Compound & Space group & System & Method & Remark & Result & expt. \\
\hline
BiGaSe3 & Cm & - & r2SCAN+rVV10 & - & enthalpy of formation -0.54 eV per atom & - \\
Ca2CuGaTe & R3m & - & a learned potential, which relaxed it where DFT didn't & - & MLIP-relaxed volume 25.16 Å³ per atom; MLIP formation energy of the MLIP-relaxed structure -0.838 eV per atom; ΔE_hull from MLFF-only structural relaxation 129 meV atom⁻¹ & - \\
Li2CaIr2 & I4/mmm & - & DFT-r2SCAN & - & volume per atom 17.6 Å³ per atom & - \\
Fe2Co2BeB4 & Immm & - & DFT-r2SCAN & - & shear modulus 149 GPa; elastic modulus 365 GPa & - \\
HfNiSb & F-43m & - & DFT-r2SCAN & - & enthalpy of formation -0.57 eV per atom & - \\
Li5Mg2N3 & R-3m & - & DFT-r2SCAN & - & enthalpy of formation -0.61 eV per atom & - \\
NaCdBi & Pnma & - & DFT-HSE06 & - & calculated E_gap 0.00 eV & - \\
Cs4TeS5 & P1 & - & r2SCAN+rVV10 & - & density ρ 3.94 g/cm³; decomposition energy ΔEd (compound minus competing phases) 1 meV atom⁻¹; energy of cohesion 3.13 eV per atom & - \\
Sr8Sb4H2O & I4/mmm & - & DFT-HSE06 & - & calculated E_gap 1.62 eV & - \\
FeSbS & P21/c & - & DFT-HSE06 & - & calculated E_gap 1.31 eV & - \\
RbAuO2 & Cmcm & - & r2SCANh & - & magnetic moment 0.00 μB/atom & - \\
Rb3TlF4 & Pm-3m & - & r2SCAN, averaged at 300 K & - & average effective mass of holes 0.71 m_e & - \\
La2O2(CN2) & P-3m1 & - & DFT-r2SCAN & - & static k value 13.1 & - \\
Lu3ScPb2Te2 & R-3m & - & DFT-r2SCAN & - & magnetic moment 0.00 μB/atom & - \\
Li2Be2O3 & C2/m & - & r2SCAN, of the electrons alone, at long wavelengths & - & optical index n 1.670; birefringence Δn 0.080 & - \\
La3NiPd4 & P-6 & - & DFT-r2SCAN & - & density ρ 8.59 g/cm³; decomposition energy ΔEd (compound minus competing phases) 37 meV atom⁻¹; energy of cohesion 4.84 eV per atom; DOS(EF) 0.42 per eV per atom & - \\
tetragonal YPO4 & - & - & DFT-HSE06 & - & magnetic moment 0.00 μB/atom & - \\
antiperovskite La3AlN & - & - & phonons alone in PBEsol, at 300 K & - & electronic mean free path ℓ at T = 300 K 5.9 nm & - \\
Ba3Ti3O6(BO3)2 & P31m & - & DD-r2SCANH with spin-orbit coupling & - & offset of the lowest direct gap above the band gap computed with DD-r²SCANH 0.46 eV & - \\
pilsenite (Bi4Te3) & R-3m & - & rev-vdW-DF2 & - & density ρ 8.08 g/cm³; decomposition energy ΔEd (compound minus competing phases) 37 meV atom⁻¹; DOS(EF) 0.03 per eV per atom & density = 8.45 g/cm³ (pilsenite) \\
Li8Y & I4/mmm & - & DFT-r2SCAN & the magnetic order is undecided & magnetic moment 0.00 μB/atom & - \\
GeB2O3(OH)2 & Cm & - & DFT-r2SCAN & - & enthalpy of formation -1.78 eV per atom & - \\
LiAcSb2Se & P21/m & - & r2SCAN+rVV10 & - & density ρ 6.85 g/cm³; energy of cohesion 3.99 eV per atom; DOS(EF) 0.105 per eV per atom & - \\
Zr2CN & R-3m & - & DFT-PBEsol & - & ωln 39.4 meV; defect-free London length λL 37 nm; clean-limit coherence length 525 nm; superconducting gap variation over the Fermi surface 30 %; twice the first moment of the Eliashberg function α²F(ω) 1050 meV² & - \\
BeNF7 & Cmc21 & - & a learned potential, harmonic, on a structure that the potential relaxed and DFT didn't & - & lowest zone-center optical phonon frequency (MLIP, imaginary shown as negative) -21 cm-1; maximum phonon frequency at Γ from a machine-learned interatomic potential (no NAC) 1211 cm-1; phonon ω_min over cell-doubling q (ML potential, < 0 if imaginary) -29 cm-1; largest imaginary phonon frequency from a machine-learning potential (given as negative, 0 if none) -29 cm-1; MLIP maximum phonon frequency 1233 cm-1 & - \\
BaTe2Br & Cmcm & - & r2SCAN+rVV10 & - & density ρ 5.79 g/cm³; decomposition energy ΔEd (compound minus competing phases) 47 meV atom⁻¹; energy of cohesion 3.63 eV per atom; DOS(EF) 0.17 per eV per atom & - \\
marcasite-type RuP2 & Pnnm & - & DFT-r2SCAN & - & K0 200 GPa; shear modulus 153 GPa; elastic modulus 365 GPa & - \\
Rb2K5MgSn & P-6m2 & - & DFT-r2SCAN & - & enthalpy of formation -0.07 eV per atom & - \\
NaLaNb4O12 & P2 & - & DFT-r2SCAN & - & volume per atom 13.4 Å³ per atom & - \\
Zr6RuBiSe & P-6 & - & DFT-r2SCAN & - & enthalpy of formation -0.63 eV per atom & - \\
KBaN & F-43m & - & DFT-HSE06 & - & calculated min. direct gap 1.69 eV & - \\
KTaS2 & R-3m & wavelength: 633, thickness: 10 & DFT-r2SCAN & - & minimum ħω_p over polarizations 1.09 eV; R at 633 nm 47 %; negative of the ratio of the real to the imaginary part of the permittivity at 633 nm 0.00; L* 59; color coordinate a* 20; CIE 1976 colour parameter b* 16 & - \\